Formula	Symmetry	Method	Result
KH2PO4	P2/c	r2SCAN	average Bader charge of K 0.90 e; average Bader charge of H 0.66 e; average Bader charge of P 3.85 e; average Bader charge of O -1.51 e
HfTiNb2	F-43m	r2SCAN	average Bader volume per Hf atom 18.6 Å3; average Bader volume per Ti atom 13.3 Å3; average Bader volume per Nb atom 22.0 Å3
Li6PoO6	R-3m	HSE06	calculated E$_g$^dir 3.15 eV; calculated SOC-corrected band gap 3.19 eV; calculated minimum direct band gap with spin-orbit coupling 3.19 eV
Ta$_2$V$_3$Mn	#194	r2SCAN	Ta 5d orbital occupancy per atom 4.0; band center ε_5d − E$_F$ of occupied Ta states -2.06 eV; V 3d orbital occupancy per atom 4.0; band center ε_3d − E$_F$ of occupied V states -1.79 eV; Mn 3d orbital occupancy per atom 5.9; band center ε_3d − E$_F$ of occupied Mn states -1.96 eV
MoNi$_4$Pd$_3$	#139	r2SCAN	Mo 4d partial density of states at the Fermi level per eV per Mo atom 1.21; Ni 3d partial density of states at the Fermi level per eV per Ni atom 0.68; Pd 4d partial density of states at the Fermi level per eV per Pd atom 0.51
Y5Ni2	C2/c	r2SCAN	incompressibility 55 GPa
La$_3$MgGaSe$_7$	#173	r2SCAN+rVV10	elastic tensor component C$_{11}$ 92.2 GPa; elastic tensor component C$_{12}$ 27.8 GPa; elastic tensor component C$_{13}$ 43.3 GPa; elastic tensor component C$_{33}$ 60.7 GPa; elastic tensor component C$_{44}$ 32.8 GPa
KCeO$_2$	#166	r2SCAN+U	K 3p orbital occupancy per atom 5.9; occupied K 3p band center relative to the valence band maximum -15.28 eV; Ce 5d orbital occupancy per atom 1.2; occupied Ce 5d band center relative to the valence band maximum -4.39 eV; Ce 4f orbital occupancy per atom 1.2; occupied Ce 4f band center relative to the valence band maximum -0.49 eV
CaPa(PO$_4$)$_2$	#2	r2SCAN	O 2p orbital occupancy per atom 5.0; occupied O 2p band center relative to the valence band maximum -5.67 eV
Tl$_2$NpGeS$_4$	#10	r2SCAN+rVV10	Ge 4s orbital occupancy per atom 1.9; occupied Ge 4s band center relative to the valence band maximum -6.19 eV; Ge 4p orbital occupancy per atom 1.7; S 3p orbital occupancy per atom 4.5; occupied S 3p band center relative to the valence band maximum -2.76 eV
cobalt(II) sulfate	#31	r2SCAN+U	electron DOS effective mass 17 m0; effective DOS N$_c$ (T = 300 K) 1.7e+21 per cm³; energy separation to the next conduction band of the same spin 0.00 eV; hole effective mass m$_p$* 4.4 m0; DOS effective mass m*$_{DOS}$ (holes) 4.5 m0; effective valence band density of states (300 K) 2.4e+20 per cm³
NiPt$_8$Cu$_2$	#12	r2SCAN	E$_f$ -0.10 eV per atom